Calculated properties

When gaseous LiI (name: lithium iodide) is calculated with binary-encounter-Bethe (BEB) theory on G0W0 levels//ωB97X-D3(BJ) (remark: not checked against measurements), the electron energy at which the ionization cross section peaks is 44 eV.
When gaseous GaH3(AsH3) (name: (arsine)trihydridogallium) is calculated with binary-encounter-Bethe (BEB) theory on G0W0 levels//ωB97X-D3(BJ) (remark: not checked against measurements), the electron energy at which the ionization cross section peaks is 64 eV.